orthorhombic-phase Hf0.5Zr0.5O2 with TiN(111) top and bottom electrodes, N vacancy (3.5 Å into the electrode from the electrode's outer plane that the polarization points towards; nearest its centre are Ti at 2.2 Å, Ti at 2.2 Å and Ti at 2.2 Å) in a stack by PBEsol on r²SCAN geometries (remark: atoms' shifts narrowly missed their lab check; one small model of the interface; the stack's own moments are left out) -> initial-state Ti 2p binding-energy shift caused by the defect (mean over 6 atoms 2.2 Å from the defect's centre) -0.31 eV, initial-state N 1s binding-energy shift caused by the defect (mean over 7 atoms 3.0 Å from the defect's centre, the lower in value of 2 sorts there) -0.01 eV, initial-state N 1s binding-energy shift caused by the defect (mean over 4 atoms 3.0 Å from the defect's centre, the higher in value of 2 sorts there) 0.04 eV
TiN(001)/m-HfO2(010)/TiN(001) stack with 3.7 extra O atoms per nm², interstitial F (2.6 Å into the monoclinic HfO2(010) from the electrode's outer plane; nearest its centre are F at 0.0 Å, Hf at 2.0 Å and Hf at 2.1 Å) in a stack by PBEsol on r²SCAN geometries (remark: atoms' shifts narrowly missed their lab check; one small model of the interface; includes a wider rearrangement of the stack) -> initial-state Ti 2p binding-energy shift caused by the defect (one atom 3.4 Å from the defect's centre) 0.05 eV, initial-state Hf 4f binding-energy shift caused by the defect (one atom 3.4 Å from the defect's centre) -0.05 eV, initial-state Hf 4f binding-energy shift caused by the defect (one atom 3.5 Å from the defect's centre) 0.03 eV